| compound | symmetry | system | method | G0W0 hole density-of-states effective mass [m_0] |
|---|---|---|---|---|
| Ti3SnO8 | P2 | - | G₀W₀@r2SCAN, with spin-orbit coupling where it matters, at 300 K | 3.95 |
| In3PTe3 | Pmn2_1 | start: HSE06, carriers: holes | G₀W₀@HSE06, with spin-orbit coupling where it matters, at 300 K | 0.67 |